Simulation summary

[GGA-PBEsol] C-face 3C-SiC(111) terminated with 2/3 H and 1/3 Cl under −0.5% strain (remark: counted from the hydrogen-terminated face): surface stress change = 0.0570 N/m
[HSE06 defect energies in mass action] 4H-SiC crystal grown in hydrogen (10^−1 bar, 1700 °C, anion share 1) with Al incorporated at 10^18.4 cm⁻³ and then heat-treated at 1200 °C (remark: hydrogen from H2 or its compound with the anion, whichever gives it the lower chemical potential; in holes, at the solubility limit): log10 doping limit (cm⁻³) = 18.47